Computed values

Compound, Space group, Theory, Result, experiment
Sr3V2O8, R-3, HSE, "calculated smallest direct band-gap energy Eg,dir 5.50 eV", "Sr3V2O8 (rhombohedral, R-3m): optical gap 3.85 eV (fundamental absorption boundary, optical absorption)"
Mg4Al6O12Te, "I-43m, no. 217", HSEsol, "calculated smallest direct band-gap energy Eg,dir 4.46 eV; density 2.96 g/cm^3; decomposition energy (negative if stable) 61 meV/atom", -
AgGaSi3H2Br3, "C2/m, no. 12", HSE, "calculated smallest direct band-gap energy Eg,dir 2.21 eV", -
anti-Ruddlesden-Popper Ba4Sb2O, "I4/mmm, no. 139", HSE, "calculated smallest direct band-gap energy Eg,dir 1.19 eV", -
BiSbSe2S, "Pnma, no. 62", HSE06+D3, "calculated smallest direct band-gap energy Eg,dir 1.41 eV; bandgap calculated with spin–orbit coupling (SOC) 0.92 eV; density 6.82 g/cm^3; decomposition energy (negative if stable) 3 meV/atom", -
HfGe3O8, P2/c, HSE, "calculated smallest direct band-gap energy Eg,dir 4.76 eV", -
LiCdZnGaO4, "Pc, no. 7", r²SCAN, "calculated smallest direct band-gap energy Eg,dir 2.01 eV", -
Ca2Ti5O9, "P-1, no. 2", r²SCAN+U, "calculated smallest direct band-gap energy Eg,dir 0.97 eV", -
LiAgCuMg4In2AlS10, C2, HSE, "calculated smallest direct band-gap energy Eg,dir 2.51 eV; bandgap calculated with spin–orbit coupling (SOC) 2.50 eV", -
ScSbSi2S6, "R3, no. 146", HSE, "calculated smallest direct band-gap energy Eg,dir 2.59 eV; bandgap calculated with spin–orbit coupling (SOC) 2.18 eV", -
K3MoO5, "C2/c, no. 15", r²SCAN+U, "calculated smallest direct band-gap energy Eg,dir 1.64 eV", -
Ga2S3, R-3m, HSE, "calculated smallest direct band-gap energy Eg,dir 1.44 eV", Ga2S3 (Cc): band gap 3.4 eV
Bi2PtO4, "Cmce, no. 64", HSE, "calculated smallest direct band-gap energy Eg,dir 0.72 eV; bandgap calculated with spin–orbit coupling (SOC) 0.53 eV", -
TlAlO2, "R32, no. 155", HSE, "calculated smallest direct band-gap energy Eg,dir 3.77 eV", -
TlIn5GaO9F3, "P1, no. 1", HSE, "calculated smallest direct band-gap energy Eg,dir 2.51 eV; bandgap calculated with spin–orbit coupling (SOC) 2.46 eV", -
CsInO2, I-42d, HSE, "calculated smallest direct band-gap energy Eg,dir 3.37 eV; bandgap calculated with spin–orbit coupling (SOC) 3.37 eV", -
Li4Sr3Si2N6, "Cm, no. 8", HSE, "calculated smallest direct band-gap energy Eg,dir 3.64 eV; bandgap calculated with spin–orbit coupling (SOC) 3.64 eV", -
Rb2ZnBe2Te4, Ibam, HSE, "calculated smallest direct band-gap energy Eg,dir 2.78 eV", -
SrV2O6, "Pnma, no. 62", HSE, "calculated smallest direct band-gap energy Eg,dir 4.35 eV", -
AlTaN2, P63/mmc, HSE, "calculated smallest direct band-gap energy Eg,dir 2.20 eV; bandgap calculated with spin–orbit coupling (SOC) 1.62 eV", -
ordered In0.5Al0.5N, "Pna21, no. 33", HSE, "calculated smallest direct band-gap energy Eg,dir 2.82 eV; bandgap calculated with spin–orbit coupling (SOC) 2.81 eV", "In0.5Al0.5N (alloy, wurtzite, P63mc): optical gap 2.56 eV (film, sputtered on sapphire, degenerate n-type 10^20-10^21 cm-3, Burstein-Moss shifted)"
TaS2Cl2, "Fddd, no. 70", HSE, "calculated smallest direct band-gap energy Eg,dir 2.29 eV", -
Ge2(SO3)(SeO3)3, R-3, HSE, "calculated smallest direct band-gap energy Eg,dir 4.67 eV; bandgap calculated with spin–orbit coupling (SOC) 4.67 eV", -
K2Ba6Ge4Te5, C2, HSE, "calculated smallest direct band-gap energy Eg,dir 1.58 eV; bandgap calculated with spin–orbit coupling (SOC) 1.51 eV", -
Li2PtS2, "Cmc21, no. 36", HSE, "calculated smallest direct band-gap energy Eg,dir 2.66 eV; bandgap calculated with spin–orbit coupling (SOC) 2.00 eV", -
Rb4Tl2PbHg8CdS16, "P1, no. 1", HSE, "calculated smallest direct band-gap energy Eg,dir 2.44 eV", -
MnGeSb2, "I-42d, no. 122", HSE06+D3, "calculated smallest direct band-gap energy Eg,dir 1.59 eV; density 5.35 g/cm^3", -
Mo3OS5, Cmc21, HSE, "calculated smallest direct band-gap energy Eg,dir 1.49 eV; bandgap calculated with spin–orbit coupling (SOC) 1.47 eV", -
LaTiO2N, P212121, HSE06+D3, "calculated smallest direct band-gap energy Eg,dir 2.67 eV; bandgap calculated with spin–orbit coupling (SOC) 2.64 eV; density 6.52 g/cm^3; decomposition energy (negative if stable) -9 meV/atom", -
SrZn2F6, "P-31m, no. 162", HSE, "calculated smallest direct band-gap energy Eg,dir 7.36 eV; bandgap calculated with spin–orbit coupling (SOC) 7.13 eV", -
SiC, Pbca, HSE, "calculated smallest direct band-gap energy Eg,dir 3.94 eV", "SiC (cubic, F-43m): smallest direct gap 6.0 eV (300 K)"
BaMgO2, "P3121, no. 152", HSE, "calculated smallest direct band-gap energy Eg,dir 4.82 eV; bandgap calculated with spin–orbit coupling (SOC) 4.70 eV", -